DFT results

Task: estimate the a mean-field microkinetic model on optB88-vdW//rev-vdW-DF2 (worse than guessing on published processes) result for thermal ALD of Ir on Ir(111) from Ir(C2H4)2(acac), then O2, then CH3OH (doses: 10 Pa for 2 s then 100 Pa for 10 s then 100 Pa for 10 s, with 5 s purges, acac: acetylacetonate) (remark: this model missed its lab check; depends on steps whose barriers are unknown; the model has no sink for the precursor's carbon, so any that stays limits growth; unlimited, CVD-like growth from an endless supply of gas, with solid C favoured; the outcome rests on a by-product's vapour pressure, which is very unsure).
Answer: net Ir growth per cycle (400 °C) 0.36 atoms/nm²

Task: estimate the a mean-field microkinetic model on r2SCAN+rVV10//rev-vdW-DF2 (worse than guessing on published processes) result for thermal atomic layer deposition of IrSi from sequential IrF$_{6}$ and SiH$_{3}$CH$_{3}$ pulses on the silicon-terminated IrSi(011) surface (lattice parameters b < a < c) (doses: 10 Pa for 2 s then 100 Pa for 10 s, with 5 s purges) (remark: this model missed its lab check; depends on steps whose barriers are unknown; some by-products' volatility is assumed; saturation is unsure, as dense layers rebuild the surface; self-limited growth, off the film's composition).
Answer: net Ir growth per cycle (100 °C) 2.6 atoms/nm², net Si growth per cycle (100 °C) 0.00 atoms/nm², net Ir growth per cycle (200 °C) 2.8 atoms/nm² and net Si growth per cycle (200 °C) 0.00 atoms/nm²